DFT results

WSSe [P-3m1, #164] by optB88-vdW (remark: doubtful: it includes the strain energy of another functional's geometry) -> ΔE relative to the P-6m2 configuration -3.154 meV/atom